C replacing Si at the Σ3 (111)[1-10] symmetrical tilt grain boundary in C1 NiSi2, one impurity atom per 0.88 nm²; PBEsol (remark: not checked against measurements); segregation energy from its most stable form, off the lattice sites beside an empty Si site, in bulk NiSi2 (negative if bound) (most stable site): -0.35 eV